When Cu<sub>3</sub>Sc<sub>3</sub>SiSe<sub>8</sub> in P-4 ((001)-plane biaxial strain: -3.6%, cell clamped out of plane) is calculated with HSE06, the theoretical smallest direct gap is 2.604 eV, the energy relative to the unstrained cell is 20.01 meV/atom and the mean in-plane stress, positive in tension is -3.828 GPa.